Simulation summary

At the r2SCAN+rVV10 level, Hf₃ZrS₆Se₂ (space group Pm) (+1.5% biaxial strain in the (001) plane) shows a hole mass (harmonic mean over directions) of 0.618 m_e.
At the GGA-PBE level, Nb2AsP (space group Pc) (at 3 GPa) shows a lattice constant a of 4.799 Å, a lattice constant b of 4.798 Å, a lattice constant c of 6.228 Å, a density of 7.320 g/cm³, a mean distance to the nearest neighbour of 2.553 Å and a shortest distance from As to its first shell of neighbours of 2.570 Å.
According to PBE+D3, Cs₂LiBiBr₆ (space group Fm3̄m) (-1% uniaxial strain along [111]) has an energy relative to the unstrained cell of 0.355 meV/atom and a uniaxial stress, positive in tension of -0.320 GPa.
At the MEAM (force field) level, hcp cobalt (space group P6₃/mmc) (at 15 GPa) (remark: without LO-TO splitting) shows a top optical phonon of 311 cm⁻¹.
Measurements on unstrained Mg2SiO4 (forsterite, Pnma) find an optical gap of 7.5 eV (single crystal, onset of absorption, possibly excitonic, band gap may be higher, optical transmission). According to HSE06@PBE, spinel magnesium orthosilicate (-1% uniaxial strain along [001]) has a calculated band gap of 7.00 eV.
According to PET-OMAD-S (machine-learned potential), ordered W₀.₇₅Mo₀.₂₅ (space group P1̄) has an energy of formation of 0.00 eV per atom.
According to GGA-PBE, ordered Na₀.₇₅Rb₀.₂₅F (space group Pm3̄m) (remark: doubtful) has a hole mass (harmonic mean over directions) of 1.666 m_e.
When BaMnF4 (Cmc21) is measured, the ordered moment is 4.8 μB (for Mn, neutron diffraction). According to LAK, BaMnF4 (space group Cmc21) (spins ferromagnetic) has a largest spin moment on one atom of 4.606 μB.